Calculated properties

vdW-DF3-opt1 predicts that PtTi2S4Se2 (P3m1) has a density of states within about 0.2 eV of the Fermi energy of 0.253 states/eV per atom. TM gives Mo4HfSc (F-43m) (at 2.5 GPa) a density of states within about 0.2 eV of the Fermi energy of 0.735 states/eV per atom. r2SCAN gives TaZr2SiC4 (P3m1) (+3% biaxial strain in the (11-20) plane, other dimensions held) a density of states within about 0.2 eV of the Fermi energy of 0.408 states/eV per atom, an E_strained − E_unstrained of 30.43 meV atom⁻¹ and an average in-plane stress (tensile positive) of 10.61 GPa. LDA predicts that TaZrSi (I4/mmm) has a density of states within about 0.2 eV of the Fermi energy of 0.482 states/eV per atom. LDA gives niobium phosphide (Cmcm) a density of states within about 0.2 eV of the Fermi energy of 0.526 states/eV per atom and a mean Fermi speed of 4.480 10⁵ m/s. SOGGA gives ZnHf (P4/nmm) a density of states within about 0.2 eV of the Fermi energy of 0.666 states/eV per atom and a mean Fermi speed of 3.514 10⁵ m/s. HISS predicts that Al6PdGe2 (P-62m) has a density of states within about 0.2 eV of the Fermi energy of 0.245 states/eV per atom. HSE06 gives Ge3S3Se2Te (P3m1) (on the lattice of Hf3S3Se2Te) a density of states within about 0.2 eV of the Fermi energy of 0.276 states/eV per atom. LDA predicts that Pb2SSe2Te (P3m1) has a density of states within about 0.2 eV of the Fermi energy of 0.200 states/eV per atom. BEEF-vdW gives AlIn2Ca3 (Cmmm) (on the lattice of Ca3In2Sn) a density of states within about 0.2 eV of the Fermi energy of 0.486 states/eV per atom. LDA gives InCd2Ca (Fm-3m) a density of states within about 0.2 eV of the Fermi energy of 0.381 states/eV per atom. LDA predicts that ZnRh2Si (P4/mmm) has a density of states within about 0.2 eV of the Fermi energy of 0.365 states/eV per atom and a mean Fermi speed of 5.054 10⁵ m/s. r2SCAN predicts that vanadium (Pm-3n) has a density of states within about 0.2 eV of the Fermi energy of 1.109 states/eV per atom. LDA predicts that MgY3N (Pm-3m) has a density of states within about 0.2 eV of the Fermi energy of 1.012 states/eV per atom. PBEsol gives AlY3 (Pm-3m) a density of states within about 0.2 eV of the Fermi energy of 1.189 states/eV per atom, a mean Fermi speed of 3.044 10⁵ m/s, a GH of 35.19 GPa, a polycrystalline Young's modulus (Hill) of 86.47 GPa, an elastic constant C11 of 90.15 GPa and an elastic constant C12 of 34.56 GPa. LAK predicts that L12 Pt3Ga (Pm-3m) has a density of states within about 0.2 eV of the Fermi energy of 0.696 states/eV per atom and a mean Fermi speed of 3.576 10⁵ m/s. r2SCAN+SOC gives ZrNb4 (C2/m) a density of states within about 0.2 eV of the Fermi energy of 1.508 states/eV per atom. r2SCAN gives MoTiN2 (Amm2) a density of states within about 0.2 eV of the Fermi energy of 0.224 states/eV per atom. PBEsol predicts that titanium (Fddd) has a density of states within about 0.2 eV of the Fermi energy of 1.995 states/eV per atom and a mean Fermi speed of 2.408 10⁵ m/s. r2SCAN gives AuPtRhY (Pmmm) a density of states within about 0.2 eV of the Fermi energy of 0.650 states/eV per atom and a mean Fermi speed of 3.920 10⁵ m/s. PBEsol predicts that Ir3Mg (Imm2) has a density of states within about 0.2 eV of the Fermi energy of 0.469 states/eV per atom, a mean Fermi speed of 5.517 10⁵ m/s, a GH of 138.8 GPa, a polycrystalline Young's modulus (Hill) of 356.0 GPa, a polycrystalline Poisson's ratio ν (Hill average) of 0.283 and a vL (polycrystal) of 5.116 km s⁻¹. MS2 predicts that La2Zn (C2/c) has a density of states within about 0.2 eV of the Fermi energy of 1.169 states/eV per atom. r2SCAN predicts that CuRhZrMg (F-43m) has a density of states within about 0.2 eV of the Fermi energy of 0.677 states/eV per atom, a mean Fermi speed of 4.872 10⁵ m/s, a ħω_p (directional average) of 5.182 eV and a ρ0λ averaged over transport directions of 9.076 10⁻¹⁶ Ω m². HSE12s predicts that InCuSn2 (P4/mmm) has a density of states within about 0.2 eV of the Fermi energy of 0.327 states/eV per atom.